Calculated properties

Mg2NiO3 (space group P-3m1), (11-20) surface, 8.9 Å film
functional: r²SCAN
maximum local spin moment: 1.666 Bohr magnetons

Al3NiTe4Br4 (space group P1)
functional: r²SCAN+D3(BJ)
maximum local spin moment: 0.938 Bohr magnetons

Cu2MoCl6, sheet
functional: LDA
maximum local spin moment: 1.963 Bohr magnetons

TlMnCl3 (space group No. 62)
functional: EV93
maximum local spin moment: 4.503 Bohr magnetons
expt.: TlMnCl3 (phase not stated): ordered moment 4.7 μB (for Mn, 77 K)